Computed values

a-In-Zn-O (cation ratio In:Zn = 1:2), O atom (bonded to 1 In and 3 Zn; 3.08 Å from the defect) at an O vacancy (charge +2; the missing O was bonded to 4 Zn; nearest metals Zn at 2.0 Å, Zn at 2.4 Å, Zn at 2.8 Å, Zn at 2.8 Å and Zn at 3.1 Å) | DFT (r2SCAN) (remark: such values missed their lab check; a learned potential made the glass; includes a lasting rearrangement of the glass) | ¹⁷O quadrupolar coupling constant C_Q: -2.41 MHz | η (EFG): 0.70
baddeleyite-type hafnium dioxide, (H_i + Sc_Hf) complex, minimum-energy configuration at every charge state | hybrid DFT (HSE06) (remark: the pair may not be bound; not checked against measurements) | relaxation volume (charge state -2, electron reservoir at the VBM): 4.4 Å^3 | defect relaxation volume in charge state -2 at EF = E_CBM: 4.3 Å^3 | change in formation energy per unit tensile biaxial strain in the (001) plane for charge state -2 with the Fermi level at the valence band maximum: -142 meV/% | formation energy change per unit tensile strain under [100] uniaxial stress, q = -2, EF at the valence band maximum: -131 meV/%
amorphous In-Ga-Zn oxide (In:Ga:Zn = 10:1:1), O atom (neighbours Ga at 1.83 Å (which has 4 O), In at 2.10 Å (5 O), In at 2.19 Å (6 O)), defect-free, quenched sample 7, 1 eV broadening, energy scale calibrated to ZnO's measured peak | LAK with a full core hole on r2SCAN geometries (remark: not checked against measurements; a learned potential made the glass) | σ_peak (O K-edge absorption, 1st of 2 peaks): 1.18 Mb | O K-edge XAS peak cross-section (peak 2 of 2): 0.76 Mb
OH-terminated α-cristobalite SiO2(101) with 4.9 single Si-OH groups per nm², band of the O-H stretch of OH bonded to Hf (the 3rd highest in wavenumber of 3 such; one mode per cell) at the reacting site before the step Hf-O-H* + Hf(NMe2)4 → Hf-O-Hf(NMe2)3* + HNMe2 (earlier: HfCl4 binds at O-H and loses Cl as HCl, then H2O replaces the grafted group's Cl with OH, releasing HCl (three times)), 1.6 nm² supercell | DFT-PBEsol (remark: not checked against measurements; rough, from few k-points) | sum of the two in-plane components of the infrared intensity per cell: 53 km/mol
beta-Si3N4 (P63/m), Hf on Si's site next to a vacancy of N, on the N site with 3 Si neighbours at a mean 1.74 Å, net spin 1 μB at charge -2 and 0 μB at charge -3 | DFT (r2SCAN) | generalized coordinate change ΔQ, charge states -2/-3: 2.00 amu^½ Å | largest single-atom relaxation between charge states -2 and -3: 0.31 Å
m-zirconium oxide, S_O, charge -1, spin 1/2, on the O site with 3 Zr at a mean 2.09 Å, about C1 symmetry, nucleus: O with 4 Zr at 2.14 to 2.23 Å, 2.17 Å from the atom with the most spin | PBEsol on HSE06 geometries | ¹⁷O hyperfine coupling (Axx + Ayy + Azz)/3: 1.87 MHz | ¹⁷O anisotropic HFCC A_aniso (A∥ = A_iso + 2A_aniso): -2.17 MHz | quadrupolar coupling constant χ of oxygen-17: -0.79 MHz | spin density integrated over the atom's Voronoi cell: 0.030 electrons
gas-phase protolysis MoCp2Cl2 + HI → MoCpCl2I + CpH | r2SCAN-D4//ωB97X-D3(BJ) (remark: the same calculation in ωB97M-V missed its lab check on activation energies) | singlet TS enthalpy at 298 K with respect to the isolated reactants (step 2 of 2): 90.5 kJ/mol
clean Si(100)-p(2×2) surface with asymmetric dimers, intact adsorbed phenol, 0.85 nm⁻² coverage | r2SCAN on r2SCAN+rVV10 geometries | change in the vacuum energy level from the adsorbate-free to the adsorbate-covered surface: -0.50 eV
C diffusion along the coincidence interface of Rh(111) with N-terminated wurtzite AlN(000-1), 4:3 lattice match, 30° rotation, strains of -0.1% and -0.1% in AlN | DFT (r2SCAN) (remark: this method missed its lab check; an idealized interface) | energy penalty for substitutional occupancy by C relative to its most stable state there: 0.56 eV | energy difference between interstitial C and the most stable state of C there: 0.00 eV
hexagonal gallium(III) nitride, (V_Ga + Mn_Ga) complex, charge -3, spin 2, about Cs symmetry, nucleus: Ga with 4 N at 1.92 to 1.96 Å, 3.19 Å from the atom with the most spin, mean of 2 alike | DD-PBE0 on HSE06 geometries (remark: may be spin-contaminated; the isotropic part lacks core polarization) | isotropic hf interaction constant a of ⁶⁹Ga: 9.59 MHz | axial hyperfine coupling constant b of ⁶⁹Ga (with A∥ = a + 2b): 0.67 MHz
monoclinic (P21/c) HfO2 with Sc on 6.25% of the cation sites and W on 3.12% of the cation sites, stress-free, one quasi-random Hf29Sc2WO64 cell | DFT-PBEsol (remark: not checked against measurements) | energy relative to the polar orthorhombic Pca2_1 phase: -59.8 meV per formula unit
the gas-phase dissociation Mg(OH)(acac)⁺ → Mg(OH)⁺ + acac, acac: acetylacetonato | ωB97M-V//ωB97X-D3(BJ) (remark: not checked against measurements) | E_diss at 0 K: 4.02 eV
GaF3(01-12) slab at its fivefold-coordinated site, ligand transfer F* + HI → I* + HF, which hands I to a top Ga atom (originally bonded to 5 F), surface unit cell of 2.01 nm² | r2SCAN+rVV10 (remark: the saddle may be that of another motion) | change in zero-point energy from the adsorbed state to the transition state: 0.06 eV | ΔZPE of the transition state relative to the separated reactants: 0.11 eV
alpha-quartz germanium oxide (No. 152), Y_Ge, charge -1, atom: O with 1 Ge at 1.70 Å and 1 Y at 2.11 Å, 2.1 Å from the defect | PBEsol ΔSCF on r2SCAN geometries (remark: such values missed their lab check) | O 1s core-level binding energy shift from the defect-free crystal: -2.12 eV
wurtzite ZnO with Na on 16.7% of the cation sites and Y on 16.7% of the cation sites, stress-free, one quasi-random Zn32Na8Y8O48 cell, lowest unconstrained path found for polarization reversal in 48 formula units | HSE06 on r2SCAN+rVV10 geometries | calculated band gap (at the transition state): 2.8 eV
2H-aluminium nitride, (Ca_Al + Be_Al) complex, charge -1, spin 1/2, about C1 symmetry, nucleus: N with 1 Be at 1.80 Å and 3 Al at 1.88 to 1.89 Å, 2.62 Å from the atom with the most spin | r2SCAN on HSE06 geometries (remark: in a test radical the isotropic part was over 25% off the all-electron value) | a_iso(¹⁴N): 17.3 MHz | dipolar hyperfine coupling T of ¹⁴N (A∥ = A_iso + 2T): 6.44 MHz
third transition state in the aqueous cleavage of the Si-B bond of SiF3-BH3⁻ (a cluster model of boron-doped silicon) by HF2⁻, 3 further explicit waters, etchant at 1 mol/L, associative path; at this point: Si-B breaks | B3LYP-D4/C-PCM (remark: continuum solvation is poor at so high a charge) | Si(central)–B(leaving) bond length: 2.556 Å | imaginary-mode frequency νi (magnitude): 89 cm⁻¹
reaction Pt(CH3)2(CO)2(g) + 3/2 N2H4(g) → Pt(s) + 2 CO(g) + 2 H2(g) + 3/2 N2(g) + 2 CH4(g) | ωB97M-V with measured sublimation enthalpies (remark: this method missed its lab check) | ΔH(298 K) of reaction: -2.96 eV
surface reaction NH3* → NH2* + H* on the (110) face of molybdenum with 1.1 preadsorbed C6H5CH3 per nm², 1.75 nm² surface supercell | harmonic transition-state theory on rev-vdW-DF2 (remark: this method missed its lab check on clean surfaces' barriers; any barrier to entering the layer is left out) | log10 of the reactive uptake coefficient at 300 °C, excluding site blocking by the layer: -0.3
wurtzite GaN with 4.17% of the anions replaced by As, fully relaxed Ga48N46As2 supercell | r2SCAN+rVV10 | mass per unit volume: 6.143 g/cc | effective frequency of polar phonons polarized perpendicular to c: 542 cm⁻¹ | ω_eff,∥ of the polar phonons (∥ c): 511 cm⁻¹
reaction Ru(chd)(CO)3* → Ru(CO)3* + chd* on Ru(10-15) precovered with 5.9 O per nm², 1.69 nm² cell, chd: 1,3-cyclohexadiene | RPBE//rev-vdW-DF2 (remark: the barrier may be far too high, as the path may not begin at the reactant's lowest pose; the layer rearranges into a higher form than its reference, and a lower one may exist; the search may have missed a lower arrangement of the layer; DFT didn't follow the whole path) | TS energy vs. gas-phase reactant: 1.51 eV
copper (No. 225), random distribution of Zr on the Cu sublattice, N_defects/N_sites = 12.0/100 | DFT-PBEsol | smallest nearest-neighbour separation between zirconium atoms: 2.65 Å | closest Zr···Cu contact: 2.53 Å | smallest nearest-neighbour separation between copper atoms: 2.33 Å
m-phase ZrO2(010) film between TiN(001) contacts with 5.5 added oxygen atoms per square nanometer, added Y atom (bonded to 7 O at 2.14 to 2.48 Å; 2.9 Å into the monoclinic ZrO2(010) from the electrode's outer plane) at Y on Zr's site (2.9 Å into the monoclinic ZrO2(010) from the electrode's outer plane) in a stack | r2SCAN ΔSCF (remark: atoms' shifts narrowly missed their lab check; one small model of the interface; the oxide's binding energies are probably too high) | shift in Y 3d core-electron binding energy (CEBE) on going from YF3 gas (vacuum-level zero) to the solid (Fermi-level zero): -8.76 eV
zirconium trialuminide (No. 139), off-center substitutional H at the Al site, Al sublattice 4d, Strukturbericht D0_23 | DFT (r2SCAN) (remark: not checked against measurements) | formation energy relative to the most stable H site in the extreme Al-rich limit, where a native defect has zero formation energy: 2.26 eV | formation energy relative to the most stable H site in the extreme Zr-rich limit, where a native defect has zero formation energy: 1.23 eV | formation energy above that of the most favorable H site, for chemical potentials at the middle of their allowed range: 1.69 eV